DFT results

According to RPBE ΔSCF on r2SCAN+rVV10 geometries, an Al atom (bonded to O and 2 C, and to Ni of the surface) of intact adsorbed AlMe2(OiPr) on NiAl(110) (clean surface) (adsorbate coverage of 1.08 per nm²) (remark: not checked against measurements) has a core-level Al 2p3/2 binding-energy shift (relative to Al bonded to O and 2 C in gaseous AlMe2(OiPr), after adding the adsorbate-free surface's work function) of -2.24 eV. At the PBEsol ΔSCF on r2SCAN+rVV10 geometries level, a surface Al atom (bonded to 3 O, and to Cl of the adsorbate; 0.4 Å above the adsorbate-free surface's top heavy atom; one of 2 alike) beside the adsorbed product of the step HfCl3* → HfCl2* + Cl* (earlier: HfCl4 dissociates at its bond to Cl) on bare α-Al2O3(0001) (coverage 0.73 per nm²) (remark: its lab check passed, but had no case like this; the product may have lower forms) shows an Al 2p3/2 BE shift from the substrate signal of 0.49 eV. At the r2SCAN ΔSCF on r2SCAN+rVV10 geometries level, a surface Al atom (bonded to 6 Ru and 4 Al, and to Cl of the adsorbate; 0.1 Å below the adsorbate-free surface's top heavy atom) beside intact adsorbed WCl6 on RuAl(110) (clean surface) (adsorbate coverage of 1.00 per nm²) (remark: its lab check passed, but had no case like this; at best metastable, as a reacted form is lower) shows an Al 2p3/2 BE shift from the substrate signal of 0.56 eV, an initial-state Al 2p3/2 chemical shift referenced to the substrate signal of 0.74 eV and a ΔBE_final(Al 2p3/2) vs. substrate peak of -0.18 eV. At the PBEsol ΔSCF on r2SCAN+rVV10 geometries level, an Al atom (in CH3AlCl; bonded to C and Cl, and to 2 O of the surface) of reacted AlMe2Cl (split into CH3AlCl (on O) and CH3 (on Si)) on a-SiO2 with F coverage of 4.1 nm⁻² (adsorbate coverage of 0.69 per nm²) (remark: not checked against measurements; one small patch, and a learned potential made the glass; the surface is metastable, as it has a lower form; other products may be lower) shows an Al 2p3/2 core-level shift (CLS) referenced to Al coordinated by 2 C and Cl in the free AlMe2Cl molecule of -0.15 eV. According to HSE06 ΔSCF on r2SCAN+rVV10 geometries, a surface Al atom (bonded to 4 N; 1.8 Å below the surface's top heavy atom; one of 12 alike) of AlN(0001) with NH3 adsorbed on a quarter of the first-layer Al atoms and NH2 on all the others (remark: its lab check passed, but had no case like this; the slab has an unscreened polarization field; the slab's own field lowers the top's lines by roughly 0.55 eV against the substrate's) has an Al 2p3/2 BE shift from the substrate signal of -0.37 eV.